Simulation summary

Q: What does r2SCAN on HSE06 geometries give for a complex of a magnesium vacancy and sodium at the magnesium position in magnesium oxide (Fm3̄m) (charge +1, spin 2, about C2v symmetry, nucleus: Mg with 6 O at 2.00 to 2.23 Å, 4.7 Å from the atom with the most spin, mean of 2 alike) (remark: the isotropic part lacks core polarization)?
A: The isotropic hyperfine constant a(²⁵Mg) is 1.12 MHz and the ²⁵Mg axial hyperfine parameter b (A∥ = a + 2b) is -0.16 MHz.